First-principles data

Q: What does DFT (PBEsol) give for an atomically thin sheet of NbSeSCl2 (in the NbSeSBr2 lattice)?
A: The electron affinity is 3.86 eV.

Task: estimate the LAK result for HfCrN2 (P4/mmm).
Answer: magnetic moment 0.76 μB per atom

Task: estimate the DFT (PBE) result for Na2BiNbO6 (R3).
Answer: calculated band gap 0.90 eV

Q: What does HSE06@PBE give for AlZr2NbO8 (I-4) (-3% [001] uniaxial strain)?
A: The calculated band gap is 4.84 eV.